rev-vdW-DF2 run on AlH3(N(CH3)3) adsorbed on Ir(111) precovered with 6.8 Cl per nm², 1.03 nm² cell (remark: an adsorbed state may be short-lived; it may split as it lands) finished: shortest Al–Ir bond length between adsorbate and surface = 2.49 Å, shortest H–Ir bond length between adsorbate and surface = 1.64 Å, Al–N bond length in the adsorbate = 2.01 Å, C–N bond length in the adsorbate = 1.50 Å, Al–H bond length in the adsorbate = 1.96 Å